Within HSE06, HfAuNiCu (Pmmm) (remark: doubtful: it includes the strain energy of another functional's geometry) is found to have an energy of formation of -0.12 eV/atom.

Within r2SCAN+rVV10, cubic Cd4SO3 (No. 215) (remark: doubtful: it includes the strain energy of another functional's geometry) is found to have an energy of formation of -1.05 eV/atom.